| crystal | symmetry | theory | B_0 [GPa] |
|---|---|---|---|
| NiAs-type RhTe | - | PET-OMAD-S (machine-learned potential) | 135 |
| Fe7Co | P-6m2 | MACE-MPA-0 (machine-learned potential) | 34 |
| Ga4As | P-43m | rev-vdW-DF2 | 42 |
| AlBiYScO6 | R3, no. 146 | SevenNet-l3i5 (machine-learned potential) | 143 |